crystal; case; functional; remark; result
missing Ga atom at the 180° domain boundary on (213̄0) in wurtzite-phase GaN; an IDB* broken by a kink at every 2.5 cells, which steps forward by shifting these kinks along, carrying one defect of charge -3 on every 87 Å² of wall; HSE06 on r²SCAN+rVV10 geometries; "not checked against measurements; uncorrected for its images' field, which can attract the wall"; "barrier for the wall to step through the defect (easier direction) 0.383 eV; barrier for the wall to step through the defect (harder direction) 0.387 eV; highest overall climb for the wall to pass the defect (easier direction) 1.719 eV; highest overall climb for the wall to pass the defect (harder direction) 1.922 eV"
Pb vacancy at the 180° domain wall on (100) in tetragonal PbTiO₃; SrTiO₃-clamped a and b axes, net charge -2 on the defect, crystal coordinates (0, 0, 0) in the non-polar parent cell, defect density on the wall 1 per 65 Å², wall moving as a whole flat front; HSE06 on r²SCAN+rVV10 geometries; "not checked against measurements; uncorrected for its images' field, which can attract the wall; may not be converged with the cell's length"; "barrier for the wall to step through the defect (easier direction) 0.310 eV; barrier for the wall to step through the defect (harder direction) 0.448 eV; highest overall climb for the wall to pass the defect (easier direction) 0.617 eV; highest overall climb for the wall to pass the defect (harder direction) 0.617 eV"
V_O point defect at the 180° DW on (110) in o-Hf₀.₅Zr₀.₅O₂ (Pca2_1); with the tetragonal pattern reversed and the polar layers in register, cations ordered in planes that alternate along c, charge +2, defect at (0.25, 0.75, 0.25) of the non-polar parent's cell, 3-fold O site, one defect per 74 Å² of wall, wall moving with oxygen crossing the cation plane; LDA on r²SCAN+rVV10 geometries; "not checked against measurements; depends on the cell's width; a lower path may be missing; uncorrected for its images' field, which can attract the wall"; "barrier for the wall to step through the defect (easier direction) 0.265 eV; barrier for the wall to step through the defect (harder direction) 1.066 eV; highest overall climb for the wall to pass the defect (easier direction) 1.003 eV; highest overall climb for the wall to pass the defect (harder direction) 1.066 eV"
paired La_Hf and V_O at the 180° DW on (010) in o-HfO₂ (Pca2_1); Pbca-type wall reversing the tetragonal pattern but keeping polar-layer registry, q = +1 complex involving a 3-coordinate O site, at (0, 0, 0) and (-0.25, -0.25, 0.25) in the paraelectric parent cell, one per 53 Å² of wall, switching path with O going through the cation plane; r²SCAN on r²SCAN+rVV10 geometries; "not checked against measurements; uncorrected for its images' field, which can attract the wall"; "barrier for the wall to step through the defect (easier direction) 0.533 eV; barrier for the wall to step through the defect (harder direction) 0.600 eV; highest overall climb for the wall to pass the defect (easier direction) 1.097 eV; highest overall climb for the wall to pass the defect (harder direction) 1.131 eV"
Sc dopant on the Al sublattice at the (101̄0)-plane 180° domain wall in wurtzite AlN; zigzag inversion domain boundary (IDB*), charge state q = 0, one defect per 93 Å² of wall, planar wall motion; PBEsol on r²SCAN+rVV10 geometries; not checked against measurements; "barrier for the wall to step through the defect (easier direction) 2.813 eV; barrier for the wall to step through the defect (harder direction) 2.928 eV; highest overall climb for the wall to pass the defect (easier direction) 2.954 eV; highest overall climb for the wall to pass the defect (harder direction) 2.971 eV; barrier for the same area of wall without the defect 2.868 eV"
paired Sr_Hf and V_O at the 180° DW on (010) in o-HfO₂ (Pca2_1); Pbca-type wall reversing the tetragonal pattern but keeping polar-layer registry, q = 0 complex involving a 3-coordinate O site, at (0, 0, 0) and (0.25, -0.25, 0.25) in the paraelectric parent cell, one per 53 Å² of wall, switching path with O going through the cation plane; LDA on r²SCAN+rVV10 geometries; not checked against measurements; "barrier for the wall to step through the defect (easier direction) 0.717 eV; barrier for the wall to step through the defect (harder direction) 0.907 eV; highest overall climb for the wall to pass the defect (easier direction) 0.956 eV; highest overall climb for the wall to pass the defect (harder direction) 1.063 eV; barrier for the same area of wall without the defect 0.840 eV"
N in place of O at the 180° domain wall on (010) in polar orthorhombic (Pca21) HfO2; with the tetragonal pattern kept and the polar layers in register, at -1% biaxial strain across the polar axis, charge -1, defect at (0.25, 0.25, 0.25) of the non-polar parent's cell, 4-fold O site, one defect per 53 Å² of wall, wall moving with oxygen staying in its cation tetrahedron; LDA on r²SCAN+rVV10 geometries; "not checked against measurements; uncorrected for its images' field, which can attract the wall"; "barrier for the wall to step through the defect (easier direction) 0.162 eV; barrier for the wall to step through the defect (harder direction) 0.399 eV; highest overall climb for the wall to pass the defect (easier direction) 0.401 eV; highest overall climb for the wall to pass the defect (harder direction) 0.404 eV"
Gd in place of Hf paired with a vacancy of O at the 180° domain wall on (010) in polar orthorhombic (Pca21) HfO2; with the tetragonal pattern reversed and the polar layers in register, which is locally Pbca, charge +1, defect at (0, 0, 0) and (0.25, -0.25, -0.25) of the non-polar parent's cell, 3-fold O site, one defect per 53 Å² of wall, wall moving with oxygen crossing the cation plane; r²SCAN+rVV10; "not checked against measurements; the defect partly reverses its neighbours; the defect changes its form as the wall passes; a layer can be half reversed, so the wall's places are only nominal; the defect's form is only metastable; a lower path may be missing; uncorrected for its images' field, which can attract the wall"; "barrier for the wall to step through the defect (easier direction) 1.056 eV; barrier for the wall to step through the defect (harder direction) 1.259 eV; highest overall climb for the wall to pass the defect (easier direction) 1.296 eV; highest overall climb for the wall to pass the defect (harder direction) 1.533 eV"
Ca dopant on the Ga sublattice at the (213̄0)-plane 180° domain wall in wurtzite GaN; an IDB* broken by a kink at every 2.5 cells, which steps forward by shifting these kinks along, carrying one defect of charge -1 on every 87 Å² of wall; LDA on r²SCAN+rVV10 geometries; "not checked against measurements; uncorrected for its images' field, which can attract the wall"; "barrier for the wall to step through the defect (easier direction) 0.874 eV; barrier for the wall to step through the defect (harder direction) 0.887 eV; highest overall climb for the wall to pass the defect (easier direction) 1.377 eV; highest overall climb for the wall to pass the defect (harder direction) 1.485 eV"
Ta in place of Hf at the 180° domain wall on (010) in polar orthorhombic (Pca21) HfO2; with the tetragonal pattern reversed and the polar layers in register, which is locally Pbca, charge +1, defect at (0, 0, 0) of the non-polar parent's cell, one defect per 53 Å² of wall, wall moving with oxygen crossing the cation plane; PBEsol on r²SCAN+rVV10 geometries; "not checked against measurements; uncorrected for its images' field, which can attract the wall"; "barrier for the wall to step through the defect (easier direction) 0.900 eV; barrier for the wall to step through the defect (harder direction) 0.908 eV; highest overall climb for the wall to pass the defect (easier direction) 0.934 eV; highest overall climb for the wall to pass the defect (harder direction) 0.934 eV"
Ta in place of Hf at the 180° domain wall on (010) in polar orthorhombic (Pca21) Hf0.5Zr0.5O2; with the tetragonal pattern reversed and the polar layers in register, which is locally Pbca, cations ordered in planes that alternate along c, charge +1, defect at (0, 0, 0) of the non-polar parent's cell, one defect per 53 Å² of wall, wall moving with oxygen crossing the cation plane; r²SCAN+rVV10; "not checked against measurements; uncorrected for its images' field, which can attract the wall"; "barrier for the wall to step through the defect (easier direction) 0.838 eV; barrier for the wall to step through the defect (harder direction) 0.844 eV; highest overall climb for the wall to pass the defect (easier direction) 0.874 eV; highest overall climb for the wall to pass the defect (harder direction) 0.875 eV"
V_O point defect at the 180° DW on (100) in o-HfO₂ (Pca2_1); with the tetragonal pattern reversed and the polar layers in register, charge 0, defect at (0.25, 0.25, 0.25) of the non-polar parent's cell, 4-fold O site, one defect per 51 Å² of wall, wall moving with oxygen crossing the cation plane; PBEsol on r²SCAN+rVV10 geometries; not checked against measurements; "barrier for the wall to step through the defect (easier direction) 0.068 eV; barrier for the wall to step through the defect (harder direction) 0.232 eV; highest overall climb for the wall to pass the defect (easier direction) 0.232 eV; highest overall climb for the wall to pass the defect (harder direction) 0.232 eV; barrier for the same area of wall without the defect 0.103 eV"
substitutional W_Hf defect at the (100) 180° domain wall of Pca2_1 Hf₀.₅Zr₀.₅O₂; with the tetragonal pattern reversed and the polar layers in register, cations ordered in planes that alternate along c, charge +2, defect at (0, 0, 0) of the non-polar parent's cell, one defect per 51 Å² of wall, wall moving with oxygen crossing the cation plane; LDA on r²SCAN+rVV10 geometries; "not checked against measurements; uncorrected for its images' field, which can attract the wall"; "barrier for the wall to step through the defect (easier direction) 0.186 eV; barrier for the wall to step through the defect (harder direction) 0.307 eV; highest overall climb for the wall to pass the defect (easier direction) 0.315 eV; highest overall climb for the wall to pass the defect (harder direction) 0.315 eV"
Hf-on-Nb substitutional defect at the 180° ferroelectric domain wall parallel to (112̄0) in R3c LiNbO₃; for the Y wall, with a charge--1 defect at (0.5, 0.5, 0.5) in rhombohedral coordinates of the non-polar parent and a wall defect density of 1 per 82 Å²; PBEsol on r²SCAN+rVV10 geometries; "not checked against measurements; uncorrected for its images' field, which can attract the wall"; "barrier for the wall to step through the defect (easier direction) 0.106 eV; barrier for the wall to step through the defect (harder direction) 0.108 eV; highest overall climb for the wall to pass the defect (easier direction) 0.270 eV; highest overall climb for the wall to pass the defect (harder direction) 0.273 eV"
Mn dopant on the Ti sublattice at the (100)-plane 180° domain wall in tetragonal BaTiO₃; SrTiO₃-clamped a and b axes, net charge 0 on the defect, crystal coordinates (0.5, 0.5, 0.5) in the non-polar parent cell, defect density on the wall 1 per 65 Å², wall moving as a whole flat front; r²SCAN on r²SCAN+rVV10 geometries; not checked against measurements; "barrier for the wall to step through the defect (easier direction) 0.330 eV; barrier for the wall to step through the defect (harder direction) 0.330 eV; highest overall climb for the wall to pass the defect (easier direction) 0.330 eV; highest overall climb for the wall to pass the defect (harder direction) 0.330 eV; barrier for the same area of wall without the defect 0.312 eV"
As dopant on the N sublattice at the (101̄0)-plane 180° domain wall in wurtzite AlN; zigzag inversion domain boundary (IDB*), charge state q = 0, one defect per 93 Å² of wall, planar wall motion; PBEsol on r²SCAN+rVV10 geometries; not checked against measurements; "barrier for the wall to step through the defect (easier direction) 3.007 eV; barrier for the wall to step through the defect (harder direction) 3.064 eV; highest overall climb for the wall to pass the defect (easier direction) 3.147 eV; highest overall climb for the wall to pass the defect (harder direction) 3.181 eV; barrier for the same area of wall without the defect 2.868 eV"